Compound	Space group	Method	Theoretical VBM–CBM gap [eV]
NiNb3N4	Immm	r2SCAN	0.00
Cu3Co2Se4	P-42m	r2SCAN	0.00